compound; symmetry; case; theory; result; experimental value
SiC; Cm; -; RPBE; heat of formation 0.5 eV atom⁻¹; SiC (phase not stated): formation enthalpy = -15 kcal/mol, or -0.325 eV/atom (298 K)
Bi2GaSbTe6; -; sheet, on the lattice of Bi2InSbTe6; r2SCAN meta-GGA; "average nearest-neighbor distance ⟨dNN⟩ 2.854 angstrom; vertical height h between the lowest and highest atoms 7.836 angstrom; mean Ga-site bond distance (CN = 6) 3.166 angstrom"; -
Co8MoNb3; P-4m2; at 3 GPa; DFT-LDA; "DOS near EF (about ±0.4 eV) 1.638 states/eV per atom; highest spin moment of any atom 0.000 Bohr magnetons"; -
Cs2O6Rb6V; P63cm; -; PBE+U; net magnetization 0.0 μB/atom; -